Calculated properties

* InGaZnO₄ in the amorphous phase, Ga atom (bonded to 4 O; 3.55 Å from the defect) at an O vacancy holding two H (charge +2; as one H on metal and a hydroxyl; the missing O was bonded to 2 In, 1 Ga and 1 Zn; nearest metals In at 2.0 Å, Zn at 2.1 Å, Ga at 2.3 Å, In at 2.8 Å and Zn at 3.2 Å): HSE06 on r2SCAN geometries (remark: such values missed their lab check; a learned potential made the glass; the sign means little, as η is near 1) quadrupole coupling C_Q of ⁷¹Ga 26.0 MHz